Simulation summary

Calculations on Ga-site Ca next to a vacancy on the Ga sublattice (CaGa–VGa) in monoclinic Ga$_2$O$_3$ (charge -1, spin 1/2, on the Ga site with 4 O at a mean 1.84 Å and the Ga site with 6 O at a mean 2.00 Å, about C1 symmetry, nucleus: O with 1 O at 1.30 Å and 1 Ga at 1.97 Å, 1.3 Å from the atom with the most spin) with HSE06 hybrid DFT yield a N$_p$↑ − N$_p$↓ in the atom's PAW sphere of 0.386 electrons. With HSE06 hybrid DFT, we obtain for Si-site Ge next to Si-site Zr (GeSi–ZrSi) in α-quartz SiO$_2$ (charge -1, spin 1/2, about C1 symmetry, nucleus: O with 1 Si at 1.59 Å and 1 Ge at 1.83 Å, 1.83 Å from the atom with the most spin) (remark: a lower, rearranged state exists) a N$_p$↑ − N$_p$↓ in the atom's PAW sphere of 0.098 electrons. Calculations on Al on Hf's site next to Sc on Hf's site in HfO2 (Pca21) (charge -1, spin 1/2, about C1 symmetry, nucleus: O with 1 Al at 1.91 Å, 1 Hf at 2.29 Å and 1 Sc at 2.57 Å, with the most spin) with HSE06 hybrid DFT (remark: this charge is never the stable one; the electron may be partly the host's own) yield a N$_p$↑ − N$_p$↓ in the atom's PAW sphere of 0.629 electrons. Calculations on Zr-site Al next to a vacancy on the O sublattice (AlZr–VO) in monoclinic ZrO$_2$ (No. 14) (charge +2, spin 1/2, on the O site with 3 Zr at a mean 2.09 Å, about C1 symmetry, nucleus: O with 1 Al at 1.86 Å and 1 Zr at 2.15 Å, with the most spin) with HSE06 hybrid DFT yield a N$_p$↑ − N$_p$↓ in the atom's PAW sphere of 0.672 electrons. Calculations on Hf-site Ta next to Zr-site Y (TaHf–YZr) in ZrHfO$_4$ (No. 7) (polar orthorhombic phase, Hf and Zr in alternate (001) planes, charge +1, spin 1/2, about C1 symmetry, nucleus: O with 2 Hf at 2.09 to 2.13 Å, 1 Zr at 2.20 Å and 1 Y at 3.02 Å, 2.7 Å from the atom with the most spin) with HSE06 hybrid DFT (remark: a lower, rearranged state exists) yield a N$_p$↑ − N$_p$↓ in the atom's PAW sphere of 0.044 electrons. Calculations on Al-site C next to Al-site La (CAl–LaAl) in α-Al$_2$O$_3$ (charge -2, spin 1/2, about C1 symmetry, nucleus: O with 1 C at 1.43 Å and 3 Al at 1.89 to 2.07 Å, 1.43 Å from the atom with the most spin) with HSE06 hybrid DFT yield a N$_p$↑ − N$_p$↓ in the atom's PAW sphere of 0.029 electrons. Calculations on N on O's site next to Si on Hf's site in HfSiO4 (I41/amd) (charge 0, spin 1/2, about Cs symmetry, nucleus: O with 2 Si at 1.66 to 1.80 Å and 1 Hf at 2.48 Å, 2.64 Å from the atom with the most spin, mean of 2 alike) with HSE06 hybrid DFT yield a N$_p$↑ − N$_p$↓ in the atom's PAW sphere of 0.013 electrons. With HSE06 hybrid DFT, we obtain for Al-site Be next to Al-site Sc (BeAl–ScAl) in wurtzite AlN (No. 186) (charge +1, spin 1, about C1 symmetry, nucleus: Be with 3 N at 1.67 to 1.71 Å, part of the defect, 2.57 Å from the atom with the most spin) a N$_p$↑ − N$_p$↓ in the atom's PAW sphere of -0.003 electrons. Calculations on O-site C next to H at an interstitial site (C$_{O}$–H$_{i}$) in cubic In$_2$O$_3$ (charge 0, spin 1/2, about C1 symmetry, nucleus: O with 4 In at 2.18 to 2.25 Å and 1 H at 2.19 Å, 2.83 Å from the atom with the most spin) with HSE06 hybrid DFT (remark: this charge is never the stable one) yield a N$_p$↑ − N$_p$↓ in the atom's PAW sphere of 0.028 electrons. With HSE06 hybrid DFT, we obtain for Li on Zn's site next to Mg on Zn's site in InGaZnO4 (P2/m) (Ga and Zn ordered in rows, charge +1, spin 1, about Cs symmetry, nucleus: O with 1 Li at 1.92 Å and 3 In at 2.14 to 2.15 Å, 2.84 Å from the atom with the most spin) a N$_p$↑ − N$_p$↓ in the atom's PAW sphere of 0.062 electrons. Calculations on O on N's site next to Si on N's site in beta-Si3N4 (P63/m) (charge -1, spin 1/2, on the N site with 3 Si at a mean 1.74 Å and the N site with 3 Si at a mean 1.74 Å, about C1 symmetry, nucleus: N with 3 Si at 1.65 to 1.75 Å, 1.75 Å from the atom with the most spin) with HSE06 hybrid DFT yield a N$_p$↑ − N$_p$↓ in the atom's PAW sphere of 0.019 electrons. With HSE06 hybrid DFT, we obtain for Cu on Zn's site next to Na on Zn's site in wurtzite ZnO (P63mc) (charge 0, spin 1, about Cs symmetry, nucleus: O with 1 Cu at 1.89 Å and 3 Zn at 2.02 to 2.04 Å, 1.89 Å from the atom with the most spin, mean of 2 alike) a N$_p$↑ − N$_p$↓ in the atom's PAW sphere of 0.212 electrons. Calculations on Ca on Ga's site next to Zn on Ga's site in wurtzite GaN (P63mc) (charge -1, spin 1/2, about Cs symmetry, nucleus: N with 2 Ga at 1.92 Å, 1 Zn at 2.03 Å and 1 Ca at 2.23 Å, with the most spin) with HSE06 hybrid DFT yield a N$_p$↑ − N$_p$↓ in the atom's PAW sphere of 0.507 electrons. With HSE06 hybrid DFT, we obtain for Ti-site Pd (PdTi) in tetragonal TiSrO$_3$ (charge -1, spin 1/2, about C1 symmetry, nucleus: O with 1 Ti at 1.82 Å, 1 Pd at 2.13 Å and 3 Sr at 2.56 to 2.76 Å, 2.13 Å from the atom with the most spin, mean of 2 alike) (remark: some of the distortion may be the host's own) a N$_p$↑ − N$_p$↓ in the atom's PAW sphere of 0.093 electrons. With HSE06 hybrid DFT, we obtain for O-site F next to Y-site Hf (FO–HfY) in cubic Y$_2$O$_3$ (No. 206) (charge -1, spin 1/2, on the Y site with 6 O at a mean 2.28 Å, about C1 symmetry, nucleus: O with 4 Y at 2.23 to 2.28 Å, 4.06 Å from the atom with the most spin) a N$_p$↑ − N$_p$↓ in the atom's PAW sphere of 0.013 electrons. With HSE06 hybrid DFT, we obtain for Ge-site Hf next to Ge-site Si (HfGe–SiGe) in α-quartz GeO$_2$ (No. 152) (charge +1, spin 1/2, about C1 symmetry, nucleus: O with 1 Si at 1.60 Å and 1 Ge at 1.76 Å, 2.53 Å from the atom with the most spin) (remark: HSE06, which gave the structure, may spread the hole too far) a N$_p$↑ − N$_p$↓ in the atom's PAW sphere of 0.120 electrons. Calculations on B-site Mg next to N-site O (MgB–ON) in hexagonal BN (at the measured lattice, charge +1, spin 1/2, about Cs symmetry, nucleus: N with 2 B at 1.42 to 1.43 Å and 1 Mg at 1.95 Å, with the most spin, mean of 2 alike) with HSE06 hybrid DFT yield a N$_p$↑ − N$_p$↓ in the atom's PAW sphere of 0.292 electrons. Calculations on Li on Mg's site next to N on O's site in MgO (Fm-3m) (charge +3, spin 1/2, about Cs symmetry, nucleus: N with 2 O at 1.36 Å, 1 Li at 1.86 Å and 3 Mg at 2.34 to 2.46 Å, part of the defect and with the most spin) with HSE06 hybrid DFT yield a N$_p$↑ − N$_p$↓ in the atom's PAW sphere of 0.455 electrons. With HSE06 hybrid DFT, we obtain for Ti-site W (WTi) in rutile (TiO$_2$) (charge 0, spin 1, about Cs symmetry, nucleus: O with 3 Ti at 1.88 to 2.03 Å, 2.03 Å from the atom with the most spin) a N$_p$↑ − N$_p$↓ in the atom's PAW sphere of -0.007 electrons. Calculations on Sn-site Hg (HgSn) in rutile SnO$_2$ (charge 0, spin 1, about D2h symmetry, nucleus: O with 2 Sn at 2.04 to 2.05 Å and 1 Hg at 2.17 Å, 2.17 Å from the atom with the most spin, mean of 4 alike) with HSE06 hybrid DFT yield a N$_p$↑ − N$_p$↓ in the atom's PAW sphere of 0.215 electrons.